{"formula": "Os4TaHfSc2", "sg": "P4/mmm", "xc": "phonons alone in PBEsol, at 300 K", "electronic mean free path ℓ at T = 300 K [nm]": 41.3}